DFT results

## bare Ta(110), surface Ta atom (bonded to 10 Ta, and to 2 F of the adsorbate; 0.1 Å above the adsorbate-free surface's top heavy atom) beside reacted XeF2 (split into Xe (with no bond to the surface) and 2 × F (on Ta)), coverage 0.81 per nm²
r2SCAN+rVV10 results
remark: other products may be lower
shortest Ta–Ta bond length: 2.79 Å
longest Ta–Ta bond: 3.33 Å
minimum Ta–F bond distance to the adsorbed species: 2.19 Å
maximum Ta–F bond distance to the adsorbate: 2.22 Å